DFT results

RPBE//r²SCAN+rVV10 gives the etch step (*O)SiF3 + COF2(g) → *OCOF + SiF4(g) (COF2 breaking the last Si-O back bond; once the site has reacted with 1 HF) on hydroxylated α-quartz SiO2(0001) (9.7 geminal silanols/nm²) (1.44 nm² supercell) (remark: r2SCAN+rVV10 missed its lab check on barriers; includes a rearrangement after desorption) an overall barrier (largest rise from any state to a later one, desorption included) of 4.03 eV.